Calculated properties

formula & space group & system & functional & result \\
\hline
tetragonal ZrOS & - & -1.5% isotropic strain within the (001) plane & r²SCAN & hole effective mass (harmonic mean over directions) 0.500 mₑ \\
Au$_4$InSn & R3 & - & GGA-PBEsol & average DOS within approximately ±0.2 eV of the Fermi level 0.298 states/eV per atom \\